compound & symmetry & case & theory & remark & result \\
\hline
pyrite-type plumbic oxide & - & gallium-on-lead substitution (Ga$_{Pb}$), sublattice concentration 1/8 & r²SCAN & - & substitution energy -0.20 eV \\
WC-type ruthenium monoboride & - & zinc-on-ruthenium substitution (Zn$_{Ru}$), doped with 12.5% zinc & r²SCAN & - & lattice constant a 2.887 Å; lattice constant c 2.819 Å; mean distance from the doped site to its 6 nearest neighbours 2.271 Å; change in volume per atom 1.201 % \\
SrYAl$_4$ & #216 & neutral strontium vacancy (V$_{Sr}$), calculated in a cell of 24 atoms & HSE06 & - & density of states within about 0.4 eV of the Fermi level 0.428 states/eV per atom \\
Hf$_{13}$Re$_2$Te$_{10}$ & #12 & middle pair & r²SCAN+rVV10 & doubtful & interaction energy of the pair (negative for attraction) 0.346 eV \\
Ta12Cr & R-3m & - & r²SCAN & - & lattice constant a 5.421 Å; lattice constant c 27.70 Å; density 15.71 g/cm³; mean distance to the nearest neighbour 2.673 Å; shortest distance between two atoms 2.538 Å \\
TaMoNiAl & #216 & - & PET-OMat-S (machine-learned potential) & - & shear modulus (Hill average) 69.64 GPa; Young's modulus (Hill average) 185.5 GPa; elastic constant C11 253.3 GPa; elastic constant C12 149.2 GPa; elastic constant C44 84.65 GPa; Poisson's ratio (Hill average) 0.332 \\
In7GaSe5S3 & Pm & sheet, 2 layers & HISS & - & mean electron effective mass 0.20 m_e \\
Ca$_4$Pd$_2$N & #139 & neutral interstitial oxygen (O$_{i}$), vs. pure elements, 35 atoms/cell & MACE-MPA-0 (machine-learned potential) & - & formation energy -3.12 eV \\